Simulation summary

ScAu2Ga in Fm-3m | r2SCAN+rVV10 | net magnetic moment μ: 0.00 Bohr magnetons per atom
naquite (iron monosilicide) | r²SCAN | volume per atom: 10.9 Å3/atom
L21 Ni2MnSb | r²SCAN | E_form: -0.19 eV atom⁻¹
orthorhombic Rb5TeCl3 in Cmcm | r2SCAN+rVV10 | net magnetic moment μ: 0.00 Bohr magnetons per atom
Si-face 3C-SiC(111) terminated with 2/3 ML CN and 1/3 ML As under −3% strain | LDA (remark: counted from the hydrogen-terminated face) | induced surface stress Δσs: -1.44 N/m
SrZn2As2 in P-3m1 | r²SCAN | mass density: 5.47 g/cc | energy relative to competing phases: -91 meV/atom | cohesive energy per atom: 2.91 eV atom⁻¹
rhombohedral CsY3Te4 in R-3m | GGA-PBE | E_form: -1.37 eV atom⁻¹
rhombohedral Pt7Rh2Te8 in R-3m | r2SCAN+rVV10 | net magnetic moment μ: 0.00 Bohr magnetons per atom
monoclinic SrPtP in P2_1/c, (110) surface | r²SCAN | WF: 2.71 eV
monoclinic Ra2PdAu in P2_1/m | r²SCAN | mass density: 9.05 g/cc | energy relative to competing phases: 0 meV/atom | cohesive energy per atom: 3.20 eV atom⁻¹ | DOS at the Fermi level: 0.54 per eV per atom
LiSnBr3 in R3c | DD-RSH-CAM with spin-orbit coupling | calculated bandgap difference (lowest direct − fundamental, DD-RSH-CAM): 0.03 eV
B1 cesium hydride | r2SCAN+rVV10 | shallow-acceptor binding energy (hydrogenic effective-mass model): 236.29 meV | acceptor Bohr radius: 4.0 Å | ionisation energy of a hydrogen-like donor: 135.07 meV | orbit radius of a donor electron in the hydrogenic model: 6.7 Å | static dielectric constant for point-charge screening: 8.1